Computed values

| Formula | Space group | Case | Method | Remark | Result |
|---|---|---|---|---|---|
| zinc-blende ZnTe | - | +1.5% biaxial strain in the (111) plane | PET-OMAD-S (machine-learned potential) | - | strain energy Es 3.901 meV per atom; mean in-plane stress σ∥ (positive = tensile) 1.452 GPa |
| orthorhombic Ga3InSb2As2 | Amm2, no. 38 | - | AM05 | - | enthalpy of formation -0.18 eV/atom |
| monoclinic InSe | - | - | optB88-vdW | - | volume 27.9 Å³ per atom |
| AlCoCuNi | Pmmm | - | DFT-HSE06 | doubtful | enthalpy of formation -0.28 eV/atom |
| trigonal Hf3Sc2N4 | P-3m1, no. 164 | - | WC | - | calculated band-gap energy 0.00 eV |
| LiCuIn2TeSe3 | Cm | - | evGW@r²SCAN | - | calculated band-gap energy 0.95 eV |
| Nb2InB2 | Cmmm | - | DFT-r2SCAN | - | λep 0.900; mean free path le of conduction electrons at 300 K 3.134 nm |
| trigonal OsTi2 | P-3m1, no. 164 | - | DFT-HSE06 | - | volume 15.2 Å³ per atom |